Simulation summary

Task: estimate the SG4 result for PtAu3 (C2/m).
Answer: density of states within about 0.2 eV of the Fermi level 0.404 states/eV per atom and mean Fermi velocity 7.598 10⁵ m/s

Q: What does mBEEF give for Sn$_{2}$In$_{2}$Te$_{5}$ (P$\bar{3}$m1)?
A: The density of states within about 0.2 eV of the Fermi level is 0.208 states/eV per atom.

Q: What does AM05 give for La$_{2}$PtS (R$\bar{3}$m)?
A: The density of states within about 0.2 eV of the Fermi level is 0.716 states/eV per atom and the mean Fermi velocity is 2.577 10⁵ m/s.

Q: What does r2SCAN meta-GGA give for Ba2Co2OSe2F2 (I4/mmm)?
A: The density of states within about 0.2 eV of the Fermi level is 0.213 states/eV per atom, the spin polarisation near the Fermi level is -99.75 % and the largest spin moment on one atom is 2.515 μB.